| Formula | System | Functional | Expansion normal to the fault [Å] |
|---|---|---|---|
| (111) intrinsic stacking fault in a zinc-blende Cd0.75Hg0.25Te random alloy | in the absence of segregation | r²SCAN | 0.019 |